Simulation summary

## Al₅Mo₃ [Cmmm]
r²SCAN results
atomic volume: 15.0 Å^3/atom